Computed values

| crystal | system | theory | result |
|---|---|---|---|
| gaseous MoEtCl4 | name: tetrachloro(ethyl)molybdenum | ωB97M-V//ωB97X-D3(BJ) | energy change of the cation on relaxation from the neutral geometry (with rearrangement) -1.25 eV; ΔE for anion relaxation from the neutral equilibrium structure -0.46 eV |
| gaseous La(SiH3)3 | name: tris(silyl)lanthanum | ωB97M-V//ωB97X-D3(BJ) | energy change of the cation on relaxation from the neutral geometry (with rearrangement) -2.51 eV; ΔE for anion relaxation from the neutral equilibrium structure -0.20 eV |
| gaseous Mg(NEt2)(OH) | name: (diethylamido)(hydroxo)magnesium | ωB97M-V//ωB97X-D3(BJ) | cation energy change on optimisation from the neutral molecule's geometry -0.22 eV |
| gaseous Ru(CO)3(NMe3) | name: tricarbonyl(trimethylamine)ruthenium | ωB97M-V//ωB97X-D3(BJ) | cation energy change on optimisation from the neutral molecule's geometry -1.02 eV; ΔE for anion relaxation from the neutral equilibrium structure -0.21 eV |